## moly disilicide (I4/mmm, No. 139), iron substitutional on silicon
RPBE on r²SCAN geometries results
remark: not checked against measurements; may not be converged with the cell's size
solution energy (against bulk Fe and bulk Si): 1.86 eV

## reaction Ni(CH2CHCH2)(Cp)* → Ni(cyclo[CCHCHCHCH])(CH2CHCH2)* + H* on Ni/Si-terminated NiSi(111) precovered with 2.6 N(CH3)2 per nm², 1.16 nm² cell
RPBE//rev-vdW-DF2 results
remark: the barrier may be too high, as the path starts above the reactants' lowest state; the layer rearranges into a higher form than its reference, and a lower one may exist; it binds differently on the clean surface
energy of the transition state less that on the clean surface, both relative to the gas: 1.71 eV